| formula | symmetry | case | method | remark | calculated bandgap energy [eV] | observed |
|---|---|---|---|---|---|---|
| FrCuS | Cmcm | - | DFT-r2SCAN | - | 1.78 | - |
| KRbLaBiSe4 | P2/m | - | WC | - | 1.84 | - |
| ordered Cd0.75Hg0.25Te | R3m | - | DFT-HSE06 | - | 0.91 | Cd0.75Hg0.25Te (alloy, F-43m): optical gap 1.15 eV (film, electrodeposited as x = 0.72, annealed at 300 C with Hg loss, optical absorption) |
| MgTiRhTl | F-43m | - | DFT-HSE06 | - | 0.76 | - |
| L12 VIr3 | - | - | HSE12+SOC | - | 0.00 | - |
| MgSn8 | I4/mmm | - | N12 | - | 0.00 | - |
| MoSi2-type Au2Al | I4/mmm | +1% biaxial strain in the (001) plane, other dimensions held | DFT-r2SCAN | - | 0.00 | unstrained Au2Al (phase not stated): band gap 0 eV (metallic, no gap) |
| Mg4TeSe3 | Pm-3m | - | DFT-HSE06 | - | 2.01 | - |
| WIrO4 | Cmmm | - | TPSS | - | 0.00 | - |
| Zr4C2SbP | P-6m2 | - | HISS | - | 0.00 | - |
| YScIn2N4 | Pmm2 | -3% strain along the [001] axis, no transverse cell relaxation | DD-RSH-CAM | - | 2.68 | - |
| Ca3As2 | P-3m1 | - | DFT-r2SCAN | doubtful: it relaxed to a cell whose proportions differ from the given one's by over 8% | 1.60 | - |
| Ca2Ge | Fm-3m | +0.75% biaxial strain in the (001) plane | DFT-HSE06 | - | 1.02 | - |
| Sc2SbAsO6 | R3m | (10-10)-plane biaxial strain: +1.6%, cell clamped out of plane | DSH | - | 6.25 | - |
| V2InN | R-3m | - | HSE03 | - | 0.00 | - |
| Hf2MoAg | P4/mmm | - | rev-vdW-DF2 | - | 0.00 | - |